crystal	space group	system	method	result
Na2PtBr6	R-3	-	rVV10	shear modulus (VRH average) 9.07 GPa; E_Hill 23.61 GPa; stiffness matrix element C11 35.70 GPa; stiffness matrix element C12 14.96 GPa; stiffness matrix element C13 13.77 GPa; stiffness matrix element C33 25.34 GPa
LuNO2Ti	I212121, #24	-	DFT (r2SCAN)	cell volume per atom 11.2 Å³ per atom
Al2AsIn2N3	C2, #5	using the In2Al2N3P cell parameters	DFT (r2SCAN)	computed band gap Eg 0.51 eV
ordered TiS0.5Se1.5	C2/m, #12	using the Hf2SSe3 cell parameters	HSE06+D3(BJ)	computed band gap Eg 0.66 eV